formula, space group, system, method, remark, result
Ti4C2GeZn, P-6m2, lattice parameters set to Ti4C2GeSn values, BEEF-vdW, -, density of states N(E) averaged over approximately EF ± 0.2 eV 0.537 states/eV per atom
TaNbGe2Si2, C2/m, -, DFT-PBEsol, -, density of states N(E) averaged over approximately EF ± 0.2 eV 0.287 states/eV per atom; Voigt–Reuss–Hill shear modulus 138.5 GPa; modulus of elasticity (Hill average) 328.0 GPa; unscreened plasma energy averaged over polarisation directions 5.362 eV; orientation-averaged ρλ product 13.60 10⁻¹⁶ Ω m²; Poisson's ratio from the Hill-averaged bulk and shear moduli 0.184
CaZrSb2, R3m, -, LAK, -, density of states N(E) averaged over approximately EF ± 0.2 eV 0.259 states/eV per atom; average Fermi velocity 5.523 10⁵ m/s
La3As2S, P-3m1, -, DFT-r2SCAN, -, "density of states N(E) averaged over approximately EF ± 0.2 eV 0.320 states/eV per atom; unscreened plasma energy averaged over polarisation directions 3.598 eV; bare in-plane plasma frequency ωp,ab 3.659 eV; c-axis Drude plasma frequency 3.472 eV; orientation-averaged ρλ product 25.69 10⁻¹⁶ Ω m²; resistivity–mean free path product in the basal plane 24.86 10⁻¹⁶ Ω m²"
CuAl, Pm-3m, +0.8% (001) biaxial strain, BEEF-vdW, -, density of states N(E) averaged over approximately EF ± 0.2 eV 0.332 states/eV per atom; average Fermi velocity 9.004 10⁵ m/s
GeSbTe3, P21/m, at 0.5 GPa, MVS, doubtful, density of states N(E) averaged over approximately EF ± 0.2 eV 0.471 states/eV per atom
BaSrZn2Ge2, P-3m1, -, vdW-DF3-opt2, -, density of states N(E) averaged over approximately EF ± 0.2 eV 0.246 states/eV per atom
BaAgSi6, P4/mmm, lattice parameters set to BaAgGa6 values, DFT-PBEsol, doubtful, density of states N(E) averaged over approximately EF ± 0.2 eV 0.447 states/eV per atom
Ir3Pd3Ge2Si, P-6, -, MS-PBEl, -, density of states N(E) averaged over approximately EF ± 0.2 eV 0.686 states/eV per atom
Pt5Ag, P4/mmm, -, DFT (LDA), doubtful, density of states N(E) averaged over approximately EF ± 0.2 eV 1.463 states/eV per atom
SrGaP, P4/nmm, -, OFR2, -, density of states N(E) averaged over approximately EF ± 0.2 eV 0.212 states/eV per atom
TaNiSb, P6_3/mmc, -, DFT-r2SCAN, doubtful, density of states N(E) averaged over approximately EF ± 0.2 eV 0.678 states/eV per atom; c-axis Drude plasma frequency 3.350 eV
In2Al3N4As, R3m, -, DFT-r2SCAN, -, density of states N(E) averaged over approximately EF ± 0.2 eV 0.106 states/eV per atom
Hf2TiN2, R-3m, +2.25% [0001]/[1-100] shear strain, DFT-HSE06, "doubtful: the average over energy may be far from the value at the Fermi level itself, and can even change the other way", density of states N(E) averaged over approximately EF ± 0.2 eV 0.272 states/eV per atom
ScYInGa, P4mm, -, WC+SOC, -, density of states N(E) averaged over approximately EF ± 0.2 eV 0.562 states/eV per atom; average Fermi velocity 3.756 10⁵ m/s
SrNiBr6, R-3m, lattice parameters set to RaNiBr6 values, DFT-r2SCAN, -, density of states N(E) averaged over approximately EF ± 0.2 eV 0.331 states/eV per atom
NbNi2, Cmcm, +1.6% (001) biaxial strain, DFT-HSE06, -, density of states N(E) averaged over approximately EF ± 0.2 eV 0.353 states/eV per atom
TiPt6Pd, P4/mmm, -, DFT (LDA), -, density of states N(E) averaged over approximately EF ± 0.2 eV 0.900 states/eV per atom
Rh4PtAl5, P4/mmm, -, DFT (LDA), -, density of states N(E) averaged over approximately EF ± 0.2 eV 0.295 states/eV per atom
TiNi2Ge, P6_3/mmc, -, DFT-HSE06, -, density of states N(E) averaged over approximately EF ± 0.2 eV 0.523 states/eV per atom
CoPd8, I4/mmm, -, DFT-HSE06, -, density of states N(E) averaged over approximately EF ± 0.2 eV 0.435 states/eV per atom; spin polarization ratio near the Fermi energy -58.27 %; maximum site-projected spin moment 2.575 μB
HfZn2, P6/mmm, -, DFT-PBEsol, -, "density of states N(E) averaged over approximately EF ± 0.2 eV 0.643 states/eV per atom; average Fermi velocity 4.501 10⁵ m/s; unscreened plasma energy averaged over polarisation directions 4.661 eV; bare in-plane plasma frequency ωp,ab 4.424 eV; c-axis Drude plasma frequency 5.101 eV; orientation-averaged ρλ product 10.14 10⁻¹⁶ Ω m²"
TiCoMo, Imma, -, DFT-PBEsol, -, density of states N(E) averaged over approximately EF ± 0.2 eV 1.336 states/eV per atom; Voigt–Reuss–Hill shear modulus 71.83 GPa; modulus of elasticity (Hill average) 193.7 GPa; Poisson's ratio from the Hill-averaged bulk and shear moduli 0.348; polycrystalline longitudinal sound velocity 6.220 km s⁻¹; polycrystalline transverse sound velocity 3.003 km s⁻¹
Pt3InC, Pm-3m, -, vdW-DF3-opt2, -, density of states N(E) averaged over approximately EF ± 0.2 eV 0.478 states/eV per atom
MoCu2Au2, P-3m1, -, LAK, -, density of states N(E) averaged over approximately EF ± 0.2 eV 0.480 states/eV per atom
BaPdGa, P4/nmm, -, optB88-vdW, -, density of states N(E) averaged over approximately EF ± 0.2 eV 0.704 states/eV per atom
WMoPtAl, F-43m, -, DFT-PBEsol, -, density of states N(E) averaged over approximately EF ± 0.2 eV 0.769 states/eV per atom; average Fermi velocity 3.357 10⁵ m/s; Voigt–Reuss–Hill shear modulus 63.23 GPa; modulus of elasticity (Hill average) 174.7 GPa; stiffness matrix element C11 290.3 GPa; stiffness matrix element C12 224.4 GPa
In3AlSe6, R3, +1.5% (0001) biaxial strain, r2SCAN-L, -, density of states N(E) averaged over approximately EF ± 0.2 eV 0.118 states/eV per atom
C15 TiCr2, -, -1.5% (001) biaxial strain, DFT-HSE06, -, density of states N(E) averaged over approximately EF ± 0.2 eV 0.332 states/eV per atom; energy relative to the unstrained structure 5.173 meV atom⁻¹; mean biaxial stress (tension positive) -4.661 GPa
HfTiSi, P4/nmm, -, DFT-HSE06, -, density of states N(E) averaged over approximately EF ± 0.2 eV 0.642 states/eV per atom
VRuCoSi3, R3m, -, DFT-r2SCAN, -, density of states N(E) averaged over approximately EF ± 0.2 eV 0.594 states/eV per atom
CaZrPt2Al, I-4m2, -, DFT-HSE06, -, density of states N(E) averaged over approximately EF ± 0.2 eV 0.600 states/eV per atom